DFT results

1. Ru(0001) slab with H adatoms in threefold fcc sites at full monolayer coverage, surface Ru atom (bonded to 2 H and 9 Ru, and to C of the adsorbate; 0.1 Å above the adsorbate-free surface's top heavy atom; one of 3 alike) beside intact adsorbed CF, coverage 0.99 per nm²: PBEsol ΔSCF on r2SCAN+rVV10 geometries (remark: its lab check passed, but had no case like this; at best metastable, as a reacted form is lower; a bond of the surface opens) core-level Ru 3d5/2 binding energy (from the Fermi level, calibrated to one measured line) 279.78 eV, core-level Ru 3d5/2 binding-energy shift (relative to the substrate's own line) -0.21 eV